Ga_Si near the Si3N4/Al0.25Ga0.75N heterointerface on the polar faces, 1.9 Å into the amorphous Si3N4 from interface 1, the metal face, (0001), of Al0.25Ga0.75N against Si3N4, at a site bonded to 4 N; HISS (remark: one site in one model; shallow levels aren't counted; includes a wider rearrangement of the stack; the defect moves or rebonds away from this site); equilibrium charge state with EF = E_VBM of Al0.25Ga0.75N: 1 e; stable charge state at the CBM of Al0.25Ga0.75N: -1 e
missing oxygen atom with 2 added hydrogen atoms near the interface of SiO2 with the polar faces of Al0.25Ga0.75N, 1.0 Å into the amorphous SiO2 from interface 1, the metal face, (0001), of Al0.25Ga0.75N against SiO2; TASK (remark: one site in one model; shallow levels aren't counted; the passivant doesn't stay bonded at the defect; includes a wider rearrangement of the stack); equilibrium charge state with EF = E_VBM of Al0.25Ga0.75N: 4 e; stable charge state at the CBM of Al0.25Ga0.75N: 0.00 e
N_O centre near the interface of Al2O3-capped Al0.25Ga0.75N(0001), 2.9 Å into the amorphous Al2O3 from interface 2, the N face, (000-1), of Al0.25Ga0.75N against Al2O3, at a site bonded to 3 Al; HSE06 (remark: one site in one model; shallow levels aren't counted; includes a wider rearrangement of the stack; a more oxidized form may be more stable; its depth differs with its charge); equilibrium charge state with EF = E_VBM of Al0.25Ga0.75N: 3 e; stable charge state at the CBM of Al0.25Ga0.75N: -1 e